DFT results

hybrid DFT (HSE06) run on N2O3 (space group P212121) finished: calculated band gap = 2.74 eV
DFT (r2SCAN) run on Rh2FeSi (space group P4/mmm) finished: energy of formation = -0.54 eV/atom